First-principles data

Ba3SrNb2O9 (space group P-3m1), -4.5% (10-10) biaxial strain, out-of-plane dimension fixed by HSE06 => mean distance to the closest neighbouring atom 2.127 Å, shortest O nearest-neighbour distance 1.862 Å, longest O–X distance (X = first-shell neighbor) 2.095 Å
ordered Mg0.25Cd0.25Zn0.5Te (space group Amm2) by r2SCAN+D3(BJ) => me* 0.13 mₑ
Cu3Si2 (space group R-3m) by MS-PBEl => formation energy 0.11 eV atom⁻¹
Hf4Mo (space group I4/m) by MACE-MPA-0 (machine-learned potential) => lowest ω_opt(Γ) (< 0 if imaginary) 51.24 1/cm
φ-AgIn2, biaxially strained by -1.5% in the (110) plane by PET-OMAD-S (machine-learned potential) (remark: without LO-TO splitting) => maximum zone-center phonon frequency (no LO-TO splitting) 192 1/cm
Zr2CAs (space group P63/mmc), same cell size and shape as Ti2CAs by HISS => density of states within about 0.2 eV of the Fermi energy 0.413 states/eV per atom
BeZnS2 (space group I-42d) by SG4 => Debye temperature ΘD from the average sound velocity 477.2 K
BaSbAs (space group P21/m) by PBEsol => formation energy -0.81 eV atom⁻¹